Calculated properties

Compound	System	Theory	Remark	Thermochemical threshold at 0 K [eV]
electron-induced heterolytic cleavage of gas-phase BaH into the Ba cation and the H anion	-	CCSD(T)//ωB97X-D3(BJ)	not checked against measurements	6.43
gas-phase dissociative ionization e⁻ + Al(O)Me → AlO + CH3⁺ + 2 e⁻	-	PBE0-D3(BJ)//ωB97X-D3(BJ)	not checked against measurements	12.99
the gas-phase dissociative electron attachment e⁻ + NbCl5(CO) → NbCl5⁻ + CO	-	r²SCAN-D4//ωB97X-D3(BJ)	not checked against measurements	-2.58
reaction HfOF(g) + e⁻ → HfF⁺(g) + O(g) + 2e⁻	-	CCSD(T)//ωB97X-D3(BJ)	not checked against measurements	14.42
gas-phase dissociative ionization e⁻ + SiF4(py) → SiF3(py)⁺ + F + 2 e⁻	py: pyridine	ωB97M-V//ωB97X-D3(BJ)	not checked against measurements	11.46
gas-phase dissociative electron attachment e⁻ + Nb(NtBu)Cl → Nb(NtBu) + Cl⁻	-	PBE0-D3(BJ)//ωB97X-D3(BJ)	not checked against measurements	1.12
the gas-phase ion-pair formation e⁻ + NHtBu → (CH3)2CNH⁺ + CH3⁻ + e⁻	parent molecule: tert-butylaminyl radical	PBE0-D3(BJ)//ωB97X-D3(BJ)	not checked against measurements	9.62
gas-phase dissociative ionization e⁻ + ZnMe(NEtMe) → Zn(NEtMe) + CH3⁺ + 2 e⁻	-	PBE0-D3(BJ)//ωB97X-D3(BJ)	not checked against measurements	13.16